DFT results

compound  space group  case  functional  remark  result
Sr5CaO6  C2/m  -  r2SCAN meta-GGA  -  harmonic average of the effective mass of holes over crystal directions 0.887 mₑ
ZrW2Se8  P-3m1  -  DFT-LDA  -  harmonic average of the effective mass of holes over crystal directions 0.551 mₑ
cotunnite HfO2  Pnma  +3% biaxial strain in the (001) plane, other dimensions held  DFT (PBEsol)  -  harmonic average of the effective mass of holes over crystal directions 1.173 mₑ; energy relative to the unstrained structure 29.20 meV per atom; mean biaxial stress (tension positive) 15.38 GPa
BiSbSe3  Cm  -  r2SCAN meta-GGA  doubtful  harmonic average of the effective mass of holes over crystal directions 0.993 mₑ
Al2ZrO5  Cmcm  -  r2SCAN meta-GGA  -  harmonic average of the effective mass of holes over crystal directions 1.183 mₑ; VRH shear modulus G 77.35 GPa; VRH Young's modulus 201.6 GPa; VRH Poisson's ratio 0.303; aggregate compressional wave velocity VP 8.082 km s⁻¹
RbBrCl2  R-3m  +1% biaxial strain in the (0001) plane  rSCAN  -  harmonic average of the effective mass of holes over crystal directions 2.334 mₑ
C6BrCl2N3O6  C2  at 1.5 GPa  r²SCAN+D3(BJ)-ATM  doubtful  harmonic average of the effective mass of holes over crystal directions 1.920 mₑ
Ge7S2SeTe4  R3m  +1.6% biaxial strain in the (0001) plane, other dimensions held  r2SCAN meta-GGA  -  harmonic average of the effective mass of holes over crystal directions 0.349 mₑ; energy relative to the unstrained structure 4.383 meV per atom; mean biaxial stress (tension positive) 1.815 GPa
C7H3F2N  P2_1/m  at 3 GPa  mBJ  doubtful  harmonic average of the effective mass of holes over crystal directions 2.411 mₑ
Al7As4Sb3  R3  +1.6% uniaxial strain along [0001]  DFT-LDA  -  harmonic average of the effective mass of holes over crystal directions 0.204 mₑ
Li2InScSSe3  P1  -  DFT-LDA  -  harmonic average of the effective mass of holes over crystal directions 1.078 mₑ
AlB2N3  C2/m  -  rev-vdW-DF2  doubtful  harmonic average of the effective mass of holes over crystal directions 1.029 mₑ
scheelite-type CaMoO4  -  +0.8% biaxial strain in the (100) plane  r2SCAN meta-GGA  -  harmonic average of the effective mass of holes over crystal directions 2.155 mₑ; energy relative to the unstrained structure 0.536 meV per atom; mean biaxial stress (tension positive) 1.076 GPa
C4H2N4S4  C2/c  at 4.5 GPa  DFT-LDA  -  harmonic average of the effective mass of holes over crystal directions 2.366 mₑ
AgScSe2  P3m1  on the lattice of AgAlSe2  r2SCAN meta-GGA  -  harmonic average of the effective mass of holes over crystal directions 0.309 mₑ
CTe2  Pa-3  -  MS2  -  harmonic average of the effective mass of holes over crystal directions 0.673 mₑ